{"compound": "InAl4P3As2", "space_group": "R3m, #160", "system": "neutral Al on the P site (next to 3 Al and 1 In), 40-atom cell, chemical potentials of the pure elements", "method": "DFT (PBE)", "remark": "doubtful", "formation energy [eV]": 3.31}
{"compound": "TiNi2Al3", "space_group": "P-3m1", "system": "neutral Al-on-Ni antisite, 24-atom cell, from the pure elements", "method": "RPBE", "remark": "doubtful: it includes the strain energy of another functional's geometry", "formation energy [eV]": 0.64}
{"compound": "palladium monotelluride", "space_group": "P42/m, #84", "system": "neutral Te vacancy defect, Te-rich limit, 32-atom supercell", "method": "DFT (PBEsol)", "formation energy [eV]": 2.39}
{"compound": "Si", "space_group": "Cmcm", "system": "neutral Si vacancy (site 2 of 2), under +1% of biaxial strain in the (11-20) plane, 32-atom cell, from the pure elements", "method": "SCC-DFTB (tight binding)", "formation energy [eV]": 4.18}
{"compound": "InGaSeTe", "space_group": "P3m1, #156", "system": "neutral Se on the Te site (next to 3 Ga), 32-atom cell, chemical potentials of the pure elements", "method": "PBE+D3(BJ)", "formation energy [eV]": -0.42}
{"compound": "BaSrRh4Ge4", "space_group": "C2/m, #12", "system": "neutral Ge vacancy defect (site 2 of 2), 30-atom cell, chemical potentials of the pure elements", "method": "PET-OMat-S (machine-learned potential)", "formation energy [eV]": 2.35}
{"compound": "ordered HfS1.5Se0.5", "space_group": "P3m1, #156", "system": "neutral S vacancy defect (site 2 of 3), 24-atom cell, chemical potentials of the pure elements", "method": "PBE+D3(BJ)", "formation energy [eV]": 4.30}
{"compound": "zinc-blende AlP", "space_group": "F-43m", "system": "neutral Li interstitial, 54-atom cell, P-rich", "method": "DFT (PBE)", "formation energy [eV]": 0.29}
{"compound": "MgLaGa", "space_group": "P31m", "system": "neutral Ga vacancy (next to 6 La and 3 Mg), 27-atom cell, from the pure elements", "method": "PET-OMat-S (machine-learned potential)", "formation energy [eV]": 1.95}
{"compound": "Ti2CN", "space_group": "R-3m, #166", "system": "neutral C vacancy defect, 28-atom cell, chemical potentials of the pure elements", "method": "DFT (PBEsol)", "formation energy [eV]": 0.80}
{"compound": "Ga3P2Sb", "space_group": "I-4m2", "system": "neutral Ga-on-P antisite, 30-atom cell, from the pure elements", "method": "DFT (LDA)", "remark": "doubtful: it includes the strain energy of another functional's geometry", "formation energy [eV]": 1.82}
{"compound": "Cd4SSe2Te", "space_group": "Pm, #6", "system": "neutral Te on the Se site (site 1 of 2), 32-atom cell, chemical potentials of the pure elements", "method": "MACE-MPA-0+D3(BJ) (machine-learned potential)", "formation energy [eV]": 0.54}
{"compound": "rutile TiO2", "space_group": "P42/mnm", "system": "neutral Ti vacancy, 48-atom cell, O-rich", "method": "RPBE", "remark": "doubtful: it includes the strain energy of another functional's geometry", "formation energy [eV]": 5.20}
{"compound": "Hf2CN", "space_group": "R-3m, #166", "system": "neutral N on the C site, 28-atom cell, chemical potentials of the pure elements", "method": "PET-OMat-S (machine-learned potential)", "formation energy [eV]": -1.45}
{"compound": "BaAg2Se2", "space_group": "I4/mmm, #139", "system": "neutral Ag self-interstitial, 25-atom cell, chemical potentials of the pure elements", "method": "PET-OMAD-S (machine-learned potential)", "formation energy [eV]": 1.66}
{"compound": "molybdenum mononitride", "space_group": "P63/mmc, #194", "system": "neutral Mo vacancy defect (site 1 of 2), N-rich limit, 32-atom supercell", "method": "DFT (LDA)", "remark": "doubtful: it includes the strain energy of another functional's geometry", "formation energy [eV]": 0.38}
{"compound": "Hf2N2ClBr", "space_group": "R3m, #160", "system": "neutral N vacancy defect (site 2 of 2), 24-atom cell, chemical potentials of the pure elements", "method": "vdW-DF-C09", "remark": "doubtful: it includes the strain energy of another functional's geometry", "formation energy [eV]": 4.28}
{"compound": "ordered Sn0.5Si0.5C", "space_group": "P63mc, #186", "system": "neutral Si self-interstitial, 32-atom cell, chemical potentials of the pure elements", "method": "PET-OMat-S (machine-learned potential)", "formation energy [eV]": 6.15}
{"compound": "Co23B6", "space_group": "Fm-3m, #225", "system": "neutral C in an interstitial position, Co-rich limit, 29-atom supercell", "method": "PET-OMat-S (machine-learned potential)", "formation energy [eV]": 1.07}
{"compound": "Cu2H", "space_group": "C2/m, #12", "system": "neutral H vacancy defect, H-rich limit, 36-atom supercell", "method": "MACE-MPA-0 (machine-learned potential)", "formation energy [eV]": -0.20}
{"compound": "CdZrSb2", "space_group": "P3m1, #156", "system": "neutral Sb vacancy defect (8-fold site), 36-atom cell, chemical potentials of the pure elements", "method": "PET-OMat-S+D3(BJ) (machine-learned potential)", "formation energy [eV]": 1.29}
{"compound": "ordered GaSe0.75S0.25", "space_group": "P3m1, #156", "system": "neutral S vacancy defect, 32-atom cell, chemical potentials of the pure elements", "method": "PET-MAD-S 1.6 (machine-learned potential)", "remark": "doubtful: it includes the strain energy of another functional's geometry", "formation energy [eV]": 3.66}
{"compound": "Ge2Si", "space_group": "Pm, #6", "system": "neutral Si vacancy defect (site 1 of 4), Si-rich limit, 24-atom supercell", "method": "DFT (PBE)", "formation energy [eV]": 2.25}
{"compound": "strontium lanthanum gallate", "space_group": "I4mm, #107", "system": "neutral Ga vacancy defect, 35-atom cell, chemical potentials of the pure elements", "method": "DFT (PBEsol)", "formation energy [eV]": 8.50}
{"compound": "GST124", "system": "neutral Sb vacancy defect (site 1 of 2) in a sheet, 28-atom cell, chemical potentials of the pure elements", "method": "DFT (PBEsol)", "formation energy [eV]": 0.90}
{"compound": "niobium disulphide", "system": "neutral Nb on the S site in a sheet, S-rich limit, 36-atom supercell", "method": "SevenNet-l3i5 (machine-learned potential)", "formation energy [eV]": 5.56}
{"compound": "Sr2TiNbO6", "space_group": "P4/mmm, #123", "system": "neutral O vacancy defect (next to 2 Nb), 30-atom cell, chemical potentials of the pure elements", "method": "DFT (PBE)", "remark": "doubtful: it includes the strain energy of another functional's geometry", "formation energy [eV]": 5.94}
{"compound": "Hf6ZrInN8", "space_group": "I4/mmm, #139", "system": "neutral N vacancy defect (next to 6 Hf), 32-atom cell, chemical potentials of the pure elements", "method": "DFT (r2SCAN)", "remark": "doubtful: it includes the strain energy of another functional's geometry", "formation energy [eV]": 3.62}
{"compound": "InGaTe2", "space_group": "P-6m2", "system": "neutral Te vacancy (next to 3 Ga), 32-atom cell, from the pure elements", "method": "PBE+D3(BJ)", "formation energy [eV]": 2.11}
{"compound": "GaSc3O6", "space_group": "R-3", "system": "neutral Sc vacancy (site 1 of 2), 40-atom cell, from the pure elements", "method": "DFT (PBE)", "formation energy [eV]": 13.55}
{"compound": "ordered Mg0.5Zn0.5Se", "space_group": "P3m1, #156", "system": "neutral H in an interstitial position, 36-atom cell, chemical potentials of the pure elements", "method": "DFT (PBE)", "remark": "doubtful: it includes the strain energy of another functional's geometry", "formation energy [eV]": 1.92}
{"compound": "HfZrN", "space_group": "Pmn21, #31", "system": "neutral Hf on the Zr site, 24-atom cell, chemical potentials of the pure elements", "method": "PET-OMAD-S (machine-learned potential)", "formation energy [eV]": 0.05}